Calculated properties

## Ba2SrO3 [Immm, no. 71], substitutional K impurity at the Ba site (KBa)
r2SCAN with HSE06 band edges results
remark: further charges may be stable
ε(-1/0) − E_v: 0.41 eV
E_c − ε(-1/0): 3.13 eV